Calculated properties

Crystal & System & Functional & Remark & Lower bound on the base-10 logarithm of the uptake rate on Cu(111) relative to SiO$_2$ at 150 °C & Lower bound on the base-10 logarithm of the uptake rate on Cu(111) relative to SiO$_2$ at 250 °C & Lower bound on the base-10 logarithm of the uptake rate on Cu(111) relative to SiO$_2$ at 350 °C & Upper limit of the log10 uptake-rate ratio Cu(111)/SiO$_2$ at 150 °C & Upper limit of the log10 uptake-rate ratio Cu(111)/SiO$_2$ at 250 °C & Upper limit of the log10 uptake-rate ratio Cu(111)/SiO$_2$ at 350 °C \\
\hline
bare Cu(111) versus amorphous SiO2 with 4.1 OH per nm² & initial uptake of Mo(CO)6 with no inhibitor, precursor at 10 Pa & transition-state theory on optB88-vdW//r2SCAN+rVV10 (no better than guessing on published processes) & r2SCAN+rVV10 missed its lab check on sticking probabilities; first steps on ideal surfaces, not a film's selectivity; one patch of a glass that a learned potential made; the limits are for a further step that takes 1 s or no time; the slab has a lower form; this approach missed its lab check on selectivity; uptake on Cu(111) may be too high & 3.1 & 0.1 & -2.0 & 7.1 & 6.6 & 6.2 \\